Within r²SCAN, the (010) face of monoclinic Y4Fe3Al16 [Pm] is found to have a surface energy of 1.43 J/m².

tetragonal ZrPtGe2 [P4/nmm] was studied in r²SCAN, where its bulk modulus equals 135 GPa.